Calculated properties

Crystal  Symmetry  System  Functional  Remark  Result
polar orthorhombic ZrO₂ (space group 29) with cation-site Al at 6.25% and compensating O vacancies on 1.56% of the O sublattice  -  (001) film at -1% biaxial strain, one quasi-random Zr30Al2O63 cell, single domain, axis 1 the long one and 3 along the polarization as counted from fluorite  LDA  not checked against measurements  elastic constant C44 70 GPa; elastic constant C55 70 GPa; elastic constant C66 111 GPa
silicon  Fd-3m  ordered alloy with Zn substituting for 1 of 16 Si atoms, neutral Si15Zn cell of symmetry F-43m, in tension along [111], other stresses relaxed  r2SCAN  on a k-mesh that may miss the band edges  calculated band gap (from the highest filled to the lowest empty level, so zero if the guest adds carriers, at 12.5% tensile strain) 0.00 eV; calculated band gap (from the highest filled to the lowest empty level, so zero if the guest adds carriers, at 15% tensile strain) 0.00 eV; calculated band gap (from the highest filled to the lowest empty level, so zero if the guest adds carriers, at 17.5% tensile strain) 0.00 eV; calculated band gap (from the highest filled to the lowest empty level, so zero if the guest adds carriers, at 20% tensile strain) 0.00 eV; calculated band gap (from the highest filled to the lowest empty level, so zero if the guest adds carriers, at 22.5% tensile strain) 0.00 eV
CCCHCC(ads) → CHCC(ads) + C2(ads) on ScSi(010) (Sc/Si termination, cell axes c < a < b)  -  -  harmonic transition-state theory on RPBE//rev-vdW-DF2  -  log10 of the forward rate constant in s⁻¹ (200 °C) -0.4; log10 of the forward rate constant in s⁻¹ (300 °C) 2.0; log10 of the forward rate constant in s⁻¹ (400 °C) 3.7
Ga₂O₃ with an amorphous structure  -  hydroxyl's O at interstitial H (charge +1)  LAK on r2SCAN geometries  such values missed their lab check; a learned potential made the glass; some sites include a lasting rearrangement of the glass  size of the quadrupole coupling C_Q of ¹⁷O (mean over 16 sites) 6.10 MHz; size of the quadrupole coupling C_Q of ¹⁷O (lowest of 16 sites) 3.43 MHz; size of the quadrupole coupling C_Q of ¹⁷O (highest of 16 sites) 7.58 MHz; scatter (1σ) of the size of the quadrupole coupling C_Q of ¹⁷O (over 16 sites) 1.01 MHz
atomic N adlayer on Ru(10-11)  -  0.93 nm² cell  rev-vdW-DF2  the surface itself rearranges  mean formation energy per adsorbate (15.1 per nm², against N2(g)) 0.04 eV; mean formation energy per adsorbate (16.2 per nm², against N2(g)) 0.15 eV
clean Cu(111)  -  reaction [C2H5O]* + Ru(EtCp)2 → EtCp* + [C2H5O]Ru(EtCp) (Ru(EtCp)2 = bis(ethylcyclopentadienyl)ruthenium) at a full inhibitor layer of ethanol (bound by EtOH → C2H5O* + ½ H2; 4.7 per nm²), 1.48 nm² cell  rev-vdW-DF2//r2SCAN+rVV10  not checked against measurements; from a constrained structure, not a true saddle  transition-state energy (relative to the separated reactants) 1.83 eV; activation barrier (from the adsorbed state) 2.34 eV
short-circuited Pt(001)/PbTiO₃(001)/Pt(001) capacitor with a tetragonal P4mm film  -  17 cation planes thick, ending in TiO2, fcc Pt strained to fit the film, abrupt single-domain model, with Nb in place of all the outermost cations at its top interface, polarized away from the top interface  RPBE on r2SCAN+rVV10 geometries  the same calculation in HSE06 missed its lab check  electron barrier (interface that the polarization points away from) 0.31 eV; electron barrier (interface that the polarization points toward) 0.42 eV; hole barrier (interface that the polarization points away from) 1.47 eV; hole barrier (interface that the polarization points toward) 1.37 eV
amorphous HfO₂ with 6.7 OH per 100 Å² of surface  -  reaction C4H10O3P* + H2O → BuPO3H2 + OH* at a full inhibitor layer of butylphosphonic acid (bound by BuPO3H2 + OH* → PC4H10O3* + H2O; 3.3 per nm²), 1.19 nm² cell  r2SCAN+rVV10  one patch of a glass that a learned potential made; the saddle may be that of another motion  zero-point correction to the transition-state energy (relative to the separated reactants) 0.06 eV